DFT results

Formula; Case; Theory; Remark; Infrared intensity (per cell, field normal to the surface) [km/mol]
α-quartz SiO2(0001) with 9.7 geminal silanols per nm²; "band of the rock of CH3 bonded to Si (mixed with the antisymmetric Si-C stretch of CH3 bonded to Si; the 2nd highest in wavenumber of 3 such; 2 modes per cell) at the reacting site after the step O-H* + SiMe3(NMe2) → O-SiMe3* + HNMe2, 1.4 nm² cell"; r²SCAN+rVV10; "not checked against measurements; the product may have lower forms"; 5.7